Q: What does the learned potential PET-MAD, at its own relaxed structure and not DFT's give for CsRh4AlSi2 in P4/mmm?
A: The V_0 (MLIP-relaxed structure) is 21.00 Å^3/atom, the MLIP formation energy (MLIP-relaxed structures) is -0.535 eV per atom and the ML-potential decomposition energy (negative if stable, all structures relaxed with the same potential) is 289 meV per atom.

Task: estimate the the learned potential PET-MAD, at its own relaxed structure and not DFT's result for trigonal Cu3ScAs2 in P-3m1.
Answer: V_0 (MLIP-relaxed structure) 15.09 Å^3/atom, MLIP formation energy (MLIP-relaxed structures) -0.482 eV per atom and ML-potential decomposition energy (negative if stable, all structures relaxed with the same potential) 51 meV per atom

Q: What does the learned potential PET-MAD, at its own relaxed structure and not DFT's give for cubic PtCa3C in Pm-3m?
A: The V_0 (MLIP-relaxed structure) is 23.02 Å^3/atom, the MLIP formation energy (MLIP-relaxed structures) is -0.117 eV per atom and the ML-potential decomposition energy (negative if stable, all structures relaxed with the same potential) is 483 meV per atom.

Q: What does the learned potential PET-MAD, at its own relaxed structure and not DFT's give for rhombohedral HgBaI in R-3m?
A: The V_0 (MLIP-relaxed structure) is 41.63 Å^3/atom, the MLIP formation energy (MLIP-relaxed structures) is -1.274 eV per atom and the ML-potential decomposition energy (negative if stable, all structures relaxed with the same potential) is 73 meV per atom.